Q: What does r2SCAN meta-GGA give for a sheet of HfSeTe (C2/m) (1 layer)?
A: The VBM depth below vacuum is 5.07 eV.

Q: What does PET-OMat-S (machine-learned potential) give for a neutral Pt-site vacancy (VPt) (site 1 of 4) in Sr3YPt8 (Cm, no. 8) (36 atoms per supercell, pure elements as reference)?
A: The energy of formation is 2.06 eV.

Q: What does r2SCAN meta-GGA give for a (10-11)-oriented Sr4S3 surface (R-3m, no. 166) (3.6-Å-thick slab)?
A: The γ_surf is 0.66 J m-2.

Q: What does PET-OMat-S (machine-learned potential) give for BaZnGa (P63/mmc)?
A: The stiffness matrix element C44 is 13.38 GPa, the Poisson's ratio (Voigt–Reuss–Hill average) is 0.332, the isotropic aggregate V_P is 3.066 km s⁻¹, the transverse elastic wave velocity in the polycrystal is 1.540 km s⁻¹ and the θ_D from elastic constants is 166.1 K.

Task: estimate the HISS result for a substitutional Sn impurity at the Al site (SnAl) in K2H2AlOF5 (Cmcm, no. 63) (site fraction 1/4) (remark: doubtful: differences from other cells or methods may come from unequal k-meshes, smearings or other settings).
Answer: largest local spin magnetic moment μ_spin 0.273 μB

Task: estimate the r2SCAN meta-GGA result for a (11-20)-oriented LaPtPdIn surface (P-6m2, no. 187) (11.5-Å-thick slab).
Answer: γ_surf 1.11 J m-2

Q: What does vdW-DF-cx give for an ultrathin sheet of TaMo2S6 (Cm, no. 8) (1 ML)?
A: The density of electronic states g(E) within roughly 0.2 eV on either side of the Fermi level is 0.308 states/eV per atom.

Task: estimate the r²SCAN+rVV10 result for In2CuMnS4 (I-42m, no. 121).
Answer: density of electronic states g(E) within roughly 0.4 eV on either side of the Fermi level 0.343 states/eV per atom, electron spin polarization in an energy window around E_F -45.25 % and largest local spin magnetic moment μ_spin 4.165 μB